First-principles data

According to LAK on r2SCAN geometries, a Zn atom (neighbours O at 1.87, 1.93 and 2.04 Å; nearest metal Zn at 2.68 Å; 1.93 Å from the defect) at an O vacancy (charge +1; the missing O was bonded to 2 In and 2 Zn; nearest metals Zn at 1.8 Å, Zn at 1.9 Å, In at 2.0 Å, In at 2.4 Å and Ga at 3.7 Å) in amorphous InGaZnO_x (In/Ga/Zn molar ratio 2/1/1) (remark: a learned potential made the glass; it may ionize in a larger cell; this form is never the stable one in HSE06) has a s-projected atomic spin population (PAW sphere) of 0.024 electrons, a p-electron spin moment of the atom within its PAW sphere of 0.023 electrons and an on-site d spin population (PAW sphere) of 0.010 electrons.

According to HSE06 on r2SCAN geometries, a Zn atom (neighbours O at 1.90, 1.93 and 2.00 Å; nearest metal Zn at 2.94 Å; 2.0 Å from the defect) at an O vacancy (charge +1; the missing O was bonded to 1 Ga and 2 Zn; nearest metals Ga at 1.8 Å, Zn at 2.0 Å, Zn at 2.2 Å, In at 2.9 Å and Ga at 3.4 Å) in amorphous InGaZnO_x (In/Ga/Zn molar ratio 5/1/3) (remark: a learned potential made the glass; this form is never the stable one in HSE06) has a s-projected atomic spin population (PAW sphere) of 0.025 electrons, a p-electron spin moment of the atom within its PAW sphere of 0.033 electrons and an on-site d spin population (PAW sphere) of 0.006 electrons.

According to LAK on r2SCAN geometries, an In atom (neighbours O at 2.08, 2.10, 2.14, 2.22, 2.37 and 2.48 Å; nearest metal Zn at 3.13 Å; 4.07 Å from the defect) at an O vacancy (charge +1; the missing O was bonded to 2 In, 1 Ga and 1 Zn; nearest metals Ga at 1.6 Å, Zn at 2.0 Å, In at 2.1 Å, In at 2.5 Å and Zn at 3.3 Å) in amorphous InGaZnO₄ cooled from the melt at 3 K/ps (remark: a learned potential made the glass; this form is never the stable one in HSE06) has a s-projected atomic spin population (PAW sphere) of -0.002 electrons, a p-electron spin moment of the atom within its PAW sphere of -0.002 electrons and an on-site d spin population (PAW sphere) of 0.000 electrons.

At the LAK on r2SCAN geometries level, an O atom (neighbours Ga at 1.86 Å (which has 5 O), Zn at 1.89 Å (3 O), Zn at 1.99 Å (4 O), Zn at 2.40 Å (4 O); 2.38 Å from the defect) at an O vacancy holding two H (charge +1; as two H on metals; the missing O was bonded to 2 Ga and 2 Zn; nearest metals Ga at 2.0 Å, Zn at 2.0 Å, Zn at 2.3 Å, Ga at 2.4 Å and Ga at 3.3 Å) in amorphous Ga-Zn oxide (Ga:Zn = 5:1) (remark: a learned potential made the glass; this form is never the stable one in HSE06) shows a s-projected atomic spin population (PAW sphere) of 0.005 electrons and a p-electron spin moment of the atom within its PAW sphere of 0.176 electrons.

At the HSE06 on r2SCAN geometries level, a Zn atom (neighbours O at 1.88, 1.88, 2.00 and 2.30 Å; H at 1.72 Å; nearest metal In at 3.16 Å; 1.72 Å from the defect) at interstitial H (charge 0; as H on metal; nearest metals Zn at 1.7 Å, In at 1.8 Å, Zn at 2.7 Å, Ga at 3.3 Å and In at 3.4 Å) in amorphous InGaZnO_x (In/Ga/Zn molar ratio 1/1/2) (remark: a learned potential made the glass; the structure isn't a minimum in HSE06; this form is never the stable one in HSE06) shows a s-projected atomic spin population (PAW sphere) of -0.014 electrons, a p-electron spin moment of the atom within its PAW sphere of -0.007 electrons and an on-site d spin population (PAW sphere) of 0.091 electrons.

At the LAK on r2SCAN geometries level, a Zn atom (neighbours O at 1.92, 1.98 and 1.99 Å; nearest metal Zn at 2.70 Å; 1.83 Å from the defect) at an O vacancy (charge +1; the missing O was bonded to 1 Ga and 2 Zn; nearest metals Ga at 1.8 Å, Zn at 1.8 Å, Zn at 1.8 Å, Zn at 3.1 Å and Zn at 3.4 Å) in a-GaZnO (Ga:Zn = 1:5) (remark: a learned potential made the glass; this form is never the stable one in HSE06) shows a s-projected atomic spin population (PAW sphere) of 0.009 electrons, a p-electron spin moment of the atom within its PAW sphere of 0.009 electrons and an on-site d spin population (PAW sphere) of 0.018 electrons.

At the LAK on r2SCAN geometries level, an In atom (neighbours O at 2.14, 2.14, 2.18, 2.23, 2.34 and 2.35 Å; nearest metal In at 3.13 Å; 4.42 Å from the defect) at an O vacancy (charge +1; the missing O was bonded to 3 In; nearest metals In at 2.0 Å, In at 2.0 Å, In at 2.2 Å, Ga at 3.5 Å and Zn at 3.7 Å) in amorphous In-Ga-Zn oxide (In:Ga:Zn = 3:1:2) (remark: a learned potential made the glass; this form is never the stable one in HSE06) shows a s-projected atomic spin population (PAW sphere) of 0.004 electrons, a p-electron spin moment of the atom within its PAW sphere of 0.003 electrons and an on-site d spin population (PAW sphere) of 0.001 electrons.

According to DFT-r2SCAN, an In atom (neighbours O at 2.03, 2.06, 2.08 and 2.12 Å; nearest metal Zn at 3.11 Å; 2.55 Å from the defect) at an O vacancy (charge +1; the missing O was bonded to 1 In, 1 Ga and 1 Zn; nearest metals Ga at 1.9 Å, Zn at 2.3 Å, In at 2.5 Å, Ga at 3.2 Å and Zn at 3.2 Å) in amorphous InGaZnO_x (In/Ga/Zn molar ratio 1/2/1) (remark: a learned potential made the glass; this form is never the stable one in HSE06) has a s-projected atomic spin population (PAW sphere) of 0.009 electrons, a p-electron spin moment of the atom within its PAW sphere of 0.003 electrons and an on-site d spin population (PAW sphere) of 0.001 electrons.